First-principles data

r2SCAN+rVV10 gives HgZnBeTe3 in C2221, #20 an E_hull (compound itself excluded from the hull) of 13 meV atom⁻¹.